When the gas-phase dissociative electron attachment e⁻ + Ru(allyl)Br(CO)2 → RuBr(CO)2⁻ + allyl is calculated with ωB97M-V//ωB97X-D3(BJ) (remark: not checked against measurements), the reaction threshold energy from thermochemistry at 0 K is -0.24 eV.